Simulation summary

α-cristobalite SiO₂(101) surface with 4.9 single silanol groups/nm², reaction O-H* + SiMe2(OMe)2 → O-SiMe2(OMe)* + MeOH (first ligand exchange), computational cell spanning 1.63 nm^2
functional: r2SCAN+rVV10
energy of the slab's highest occupied state with respect to vacuum prior to reaction: -8.31 eV
position of the initial slab's lowest empty electronic state relative to E_vac: -1.60 eV
outward dipole moment of the cell at the transition state relative to the unreacted surface: 0.88 e Å

Si(110) slab with the remaining surface sites capped by H atoms, reaction SnCl3* + H* → SnCl2* + HCl(g) (elimination from an adsorbed fragment; the group's Cl leaves with the other site's H, and its Sn atom bonds to that site) at two bonded surface atoms (Ge-SnCl3 and Ge-H), computational cell spanning 1.25 nm^2
functional: r2SCAN+rVV10
remark: its k-points omit Γ, so the gap may be too wide
energy of the slab's highest occupied state with respect to vacuum prior to reaction: -6.27 eV
position of the initial slab's lowest empty electronic state relative to E_vac: -4.26 eV
slab HOMO energy vs. vacuum after reaction (any gas-phase product removed): -5.96 eV
lowest unoccupied energy level of the product slab with respect to vacuum, without any gaseous by-product: -4.48 eV

Si(110) slab with the remaining surface sites capped by H atoms, reaction GeCl3* + H* → GeCl2* + HCl(g) (elimination from an adsorbed fragment; the group's Cl leaves with the other site's H) at two bonded surface atoms (Si-GeCl3 and Si-H), computational cell spanning 1.25 nm^2
functional: r2SCAN+rVV10
remark: its k-points omit Γ, so the gap may be too wide
energy of the slab's highest occupied state with respect to vacuum prior to reaction: -5.99 eV
position of the initial slab's lowest empty electronic state relative to E_vac: -3.93 eV
slab HOMO energy vs. vacuum after reaction (any gas-phase product removed): -5.83 eV
lowest unoccupied energy level of the product slab with respect to vacuum, without any gaseous by-product: -4.05 eV

(111)-oriented germanium in which every top surface atom carries one H atom, etch step (*Ge)GeBr3 + HF(g) + H2O(g) → *GeH + GeBr3F(g) + H2O(g) (HF breaking the last Ge-Ge back bond, with H2O as the proton's relay), lateral cell size: 1.25 nm²
functional: r2SCAN+rVV10
remark: its k-points omit Γ, so the gap may be too wide
energy of the highest occupied state of the initial slab, referenced to vacuum: -5.28 eV
lowest unoccupied orbital energy of the initial slab on the absolute vacuum scale: -3.79 eV
slab HOMO energy vs. vacuum after reaction, with any gas-phase product removed: -4.69 eV

a-Si₃N₄ (NH₂ areal density = 4.3 nm⁻², NH areal density = 4.3 nm⁻²), etch step (*N)2SiF2 + HF(g) + HF(g) → (*N)SiF3 + *NH + HF(g) (HF breaking the Si-N back bond, with a second HF as the proton's relay; once the site has reacted with 1 HF; the site also has a dative bond to *NH), at the Si that starts bonded to F at 1.64, F at 1.68, N at 1.86, N at 1.96 and N at 1.96 Å, whose 1.86 Å bond breaks, 1.16 nm² cell
functional: r2SCAN+rVV10
remark: one patch of a glass that a learned potential made; one site of one small amorphous model; the surface is metastable, as it has a lower form
energy of the highest occupied state of the initial slab, referenced to vacuum: -5.22 eV
lowest unoccupied orbital energy of the initial slab on the absolute vacuum scale: -1.50 eV